First-principles data

We ran HSE06+D3 on Ga<sub>2</sub>TeS (R3m, rhombohedral) (uniaxial strain ε = -3% along [1-100]) and found that its volume is 26.0 A^3/atom. When Ni2Cu2InSn (P-6m2) is calculated with HSE06, the volume is 14.4 A^3/atom. We ran PBEsol on MgPb<sub>3</sub>S<sub>2</sub>Se<sub>2</sub> (R3m, rhombohedral) and found that its volume is 25.0 A^3/atom. When Sc2InSe (R-3m) is calculated with r2SCAN, the volume is 22.5 A^3/atom.